DFT results

r2SCAN meta-GGA run on glassy InGaZnO₄, O atom (bonded to 2 In and 1 Ga; 3.01 Å from the defect) at an O vacancy holding two H (charge 0; as two H on metals; the missing O was bonded to 3 In and 1 Zn; nearest metals In at 1.8 Å, Zn at 2.0 Å, In at 2.2 Å, In at 2.6 Å and Ga at 3.5 Å) (remark: such values missed their lab check; a learned potential made the glass; includes a lasting rearrangement of the glass) finished: ¹⁷O QCC (C_Q) = 5.91 MHz, electric field gradient asymmetry parameter = 0.29